Computed values

r2SCAN+rVV10 predicts that the reaction AsH3(g) → AsH2* + H* (dissociative adsorption; AsH2 goes to the Si atom and H to the Ge atom) at neighbouring atoms of two dimers in one row (bare Si and bare Ge) on 2×1 reconstruction of the clean Si(001) surface (2.36 nm² cell) has a d(As–Si) at the TS (bond formed) of 2.37 Å, a d(H–Ge) at the TS (bond formed) of 1.90 Å, a TS bond length of the As–H bond that is cleaved of 1.78 Å and a lower bound on the TS imaginary frequency of 774 1/cm.
LAK with a full core hole on r2SCAN geometries predicts that an O atom (neighbours Ga at 1.88 Å (which has 4 O), In at 2.06 Å (6 O), In at 2.10 Å (5 O)) in amorphous InGaO_x (In/Ga = 3/1) (defect-free, quenched sample 4, 1 eV broadening, energy scale calibrated to ZnO's measured peak) (remark: not checked against measurements; a learned potential made the glass) has an oxygen K-edge photoabsorption cross section at peak 1 of 2 of 1.02 Mb and a maximum cross-section σ$_{max}$ of O K-edge absorption peak 2 of 2 of 0.79 Mb.
harmonic transition-state theory on optB88-vdW//rev-vdW-DF2 predicts that the reaction WCp2* + H* → W(Cp)* + CpH* on W(110) (remark: the same calculation in rev-vdW-DF2 missed its lab check on barriers; the saddle is only one stage's, and another may be higher; DFT didn't follow the whole path) has a log10 of the forward rate constant in s⁻¹ at 200 °C, per site at unit coverages of -7.6, a log10 of the forward rate constant in s⁻¹ at 300 °C, per site at unit coverages of -4.1, a log10 of the forward rate constant in s⁻¹ at 400 °C, per site at unit coverages of -1.6 and a log10 of the reverse rate coefficient in s⁻¹ per surface site at 300 °C, for unit coverages of the reacting species of 1.9.
optB88-vdW on rev-vdW-DF2 geometries predicts that an ordered monolayer of the thiol C18H38S (R-SH → RS* + H*, R = octadecyl, H* on a surface anion) on bare rutile TiO2(110) (3.49 molecules per nm², 2 per cell) (remark: this kind of calculation missed its lab check; sensitive to the slab's thickness; such changes were mostly too negative; protons moved, so the layer isn't quite the equation's product) has a coating-induced vacuum level shift without band bending of -1.15 eV.
r2SCAN on HSE06 geometries predicts that a Fe atom occupying a Zr lattice site in monoclinic zirconia (P2$_1$/c) (charge +2, spin 3, about C1 symmetry, nucleus: Fe with 6 O at 1.80 to 2.21 Å, part of the defect and with the most spin) has a spin-up minus spin-down electron count in the atom's Voronoi cell of 3.421 electrons.
B2GP-PLYP-D3(BJ)//ωB97X-D3(BJ) gives gaseous WCl(OH) (name: chloro(hydroxo)tungsten) (remark: not checked against measurements) a negative-ion vertical detachment energy of 1.64 eV.
r²SCAN gives C2/m β-Ga$_2$O$_3$ with 4.17% Sc-for-Ga substitution (1.6×10²¹ dopants per cm³) (periodic array of neutral dopants, site beside 6 O, at the undoped r2SCAN lattice, a competing form, moved to the site beside 4 O, site symmetry m) (remark: not checked against measurements) an energy relative to the preferred form with site symmetry m of 0.82 eV, an average Sc nearest-neighbor distance of 1.952 Å, a length of the shortest bond to scandium of 1.933 Å, a maximum nearest-neighbor (NN) distance d$_{max}$ of Sc of 1.981 Å and a Sc off-centering distance of 0.09 Å.
HSE06 + Boltzmann transport with a constant mean free path predicts that Sr$_3$Li$_4$Sb$_4$ (Immm) (r2SCAN structure, axes a < b < c) (remark: the same calculation in r2SCAN missed its lab check; without dispersion, so weakly bound layers or chains may lie too far apart; its Fermi surface is small, so slight doping could change this greatly; a component's sign depends on the scattering that is assumed; so anisotropic that a polycrystal's value can lie far from the mean) has a weak-field ordinary Hall coefficient at 295 K with the magnetic field along the a axis of -92.8 ×10⁻¹⁰ m³/C, an initial slope dρ_H/dB of the ordinary Hall resistivity for B ∥ b at 295 K (negative if electron-like) of 264 ×10⁻¹⁰ m³/C, an ordinary part of the weak-field Hall coefficient at 295 K for H//c (R$_H$ < 0 if electron-like) of -70.3 ×10⁻¹⁰ m³/C and an ordinary Hall coefficient R$_0$ in the weak-field limit at 295 K, averaged over directions (negative for electron-like carriers) of 33.8 ×10⁻¹⁰ m³/C.
ωB97M-V//ωB97X-D3(BJ) gives F⁺ elimination from TaO$_2$F⁺ in vacuum to yield TaO$_2$ (remark: not checked against measurements) a dissociation energy (T = 0 K) of 12.94 eV.
r2SCAN+rVV10 predicts that the reaction SiH2(g) → SiH2* (addition to dangling bonds; the Si atom bridges the two sites) at two neighbouring atoms of a step's edge (bare Si and bare Si) on bilayer-stepped 4H-SiC(000$\bar{1}$), otherwise H-saturated (2.62 nm² cell) (remark: a structure isn't fully relaxed; its electronic state is in doubt) has a difference in zero-point energy between the product and the separated reactants (product minus reactants) of 0.18 eV.
r2SCAN-D4//ωB97X-D3(BJ) predicts that the reaction GeS$_2$(g) + e⁻ → GeS(g) + S⁻(g) (remark: not checked against measurements) has a thermochemical threshold E$_{th}$(0 K) of 0.76 eV.
r²SCAN predicts that a F atom occupying an O lattice site next to a N atom occupying an O lattice site in beta-gallium oxide (in its lowest form at each charge) (remark: the pair may not be bound; not checked against measurements) has a charge-state transition level (2+/1+) referenced to the VBM of 0.13 eV, a pressure coefficient of the (+2/+1) transition level relative to the valence band maximum of -12 meV/GPa and a rate of change with pressure of E$_C$ − E$_T$ for the (+2/+1) level of 57 meV/GPa.
rev-vdW-DF2 gives the reaction CH3CNHCH2* → CH3CNHCH* + H* on Ir(111) a stretched C-H bond length in the TS geometry (bond breaking) of 1.40 Å, a magnitude of the imaginary vibrational wavenumber at the saddle point, slab kept rigid of 527 1/cm, a transition-state net Bader charge of the adsorbate of 0.02 e and a ZPE correction to E$_a$,fwd of -0.14 eV.
rev-vdW-DF2 predicts that the step AlI* + H* ⟶ HI* + Al* on the mixed Al/Ni-terminated NiAl(110) slab (remark: this method puts whole depositions too far uphill) has a reaction energy for separately adsorbed reactants and products of 2.05 eV.
r2SCAN+rVV10 gives an adsorbed iridium cluster of 3 atoms on clean monoclinic HfO$_2$($\bar{1}$11) (lowest form found, unreacted with the surface) (remark: this method missed its lab check; rests on an intact structure that is metastable against reacting with the surface) an E$_b$ = [n E$_{adatom}$/slab − E$_{cluster}$/slab − (n − 1) E$_{slab}$]/n of 1.70 eV, an adatom detachment energy (one atom, final state an isolated adatom) of 2.65 eV, an energy per atom relative to the bulk metal of 2.88 eV and a per-atom atomization energy of the supported cluster, to free atoms and the bare surface of 4.70 eV.
r²SCAN gives an O atom (bonded to 1 In, 1 Ga and 1 Zn; to 1 In, 1 Ga and 2 Zn without the defect; 3.93 Å from the defect) at an O vacancy holding two H (charge 0; as two H on metals; the missing O was bonded to 4 In; nearest metals In at 1.9 Å, In at 2.4 Å, In at 2.6 Å, In at 3.5 Å and In at 3.6 Å) in amorphous 2:1:1 indium-gallium-zinc oxide (remark: such values missed their lab check; a learned potential made the glass; includes a lasting rearrangement of the glass) a ¹⁷O quadrupole coupling C_Q (eQV_zz/h) of 4.51 MHz and an asymmetry parameter η of the electric field gradient tensor of 0.84.